Computed values

We ran revPBE on the bismuth selenide Bi2Se (P-3m1) (remark: doubtful) and found that its density of states N(E) averaged over approximately E_F ± 0.4 eV is 0.469 states/eV per atom.

We ran vdW-DF-cx on the tungsten molybdenum carbide W5Mo2C7 (Cm) (+3.6% uniaxial strain along [001], other dimensions held) and found that its density of states N(E) averaged over approximately E_F ± 0.4 eV is 0.185 states/eV per atom.

When InAl5N3As3 (P3m1) is calculated with LDA, the density of states N(E) averaged over approximately E_F ± 0.4 eV is 0.196 states/eV per atom.

We ran PBEsol on PtTi intermetallic (P4/mmm) and found that its density of states N(E) averaged over approximately E_F ± 0.4 eV is 1.134 states/eV per atom.

When covellite copper(II) sulfide (+2.4% uniaxial strain along [0001]) is calculated with PBE, the density of states N(E) averaged over approximately E_F ± 0.4 eV is 0.319 states/eV per atom, the ΔE vs. the undeformed cell is 4.207 meV/atom and the uniaxial stress σ (positive in tension) is 3.305 GPa.

When Ti3C2Cr (P63/mmc) is calculated with WC, the density of states N(E) averaged over approximately E_F ± 0.4 eV is 0.531 states/eV per atom, the spin polarisation in the vicinity of the Fermi level is 6.08 % and the maximum site-projected spin moment is 2.471 Bohr magnetons.

When ordered Nb0.75Ta0.25O2 (C222) is calculated with r2SCAN (remark: doubtful), the density of states N(E) averaged over approximately E_F ± 0.4 eV is 0.186 states/eV per atom.

We ran revPBE on Hf5SnN6 (C2/m) and found that its density of states N(E) averaged over approximately E_F ± 0.4 eV is 0.284 states/eV per atom.

We ran vdW-DF-cx on ordered W0.75Mo0.25Ge0.25Si1.75 (Pm) and found that its density of states N(E) averaged over approximately E_F ± 0.4 eV is 0.136 states/eV per atom.

We ran LAK on InCu3O2 (Cmme) and found that its density of states N(E) averaged over approximately E_F ± 0.4 eV is 0.206 states/eV per atom.

When La7Ni3 intermetallic (P63mc) (+3% shear strain between [11-20] and [0001]) is calculated with PBEsol, the density of states N(E) averaged over approximately E_F ± 0.4 eV is 1.091 states/eV per atom, the ΔE vs. the undeformed cell is 1.080 meV/atom and the τ_shear is 0.419 GPa.

When LiFe6Ga4 intermetallic (R-3m) (-4.5% biaxial strain in the (0001) plane) is calculated with PBEsol, the density of states N(E) averaged over approximately E_F ± 0.4 eV is 0.578 states/eV per atom, the spin polarisation in the vicinity of the Fermi level is -16.77 %, the maximum site-projected spin moment is 1.871 Bohr magnetons and the average in-plane stress (σ_xx + σ_yy)/2 (tensile > 0) is -22.45 GPa.

When the titanium vanadium cobalt silicide TiVCo2Si2 (Pmn21) (+0.75% biaxial strain in the (001) plane) is calculated with LDA, the density of states N(E) averaged over approximately E_F ± 0.4 eV is 0.831 states/eV per atom.

We ran PBE on TaSi3C4 (P3m1) and found that its density of states N(E) averaged over approximately E_F ± 0.4 eV is 0.158 states/eV per atom.

When the lanthanum aluminum carbide LaAl3C3 (P63/mmc) (at 9 GPa) is calculated with rev-vdW-DF2, the density of states N(E) averaged over approximately E_F ± 0.4 eV is 0.196 states/eV per atom.

We ran PBEsol+D3 on Ag3Cu3Sn2 intermetallic (Pm) (+0.8% uniaxial strain along [001]) and found that its density of states N(E) averaged over approximately E_F ± 0.4 eV is 0.259 states/eV per atom.